At the PBEsol level, Co diffusion along the coincidence interface of Cu(111) with N-terminated wurtzite AlN(000-1) (commensurate 13:9 interface supercell, rotated 13.9°, AlN strained -2.2%/-2.2%) (remark: the same calculation in r2SCAN missed its lab check; an idealized interface; the cell's two interfaces act on each other across the thin layer) shows a solute segregation energy from the preferred site in bulk copper (negative for binding) of -0.03 eV. According to PBEsol, C diffusion along the Σ9 (111)/(-1-15)[1-10] asymmetric tilt grain boundary in fcc Cu (remark: the same calculation in r2SCAN missed its lab check; metastable, as the host can rebuild around the defect) has a solute segregation energy from the preferred site in bulk copper (negative for binding) of -0.70 eV.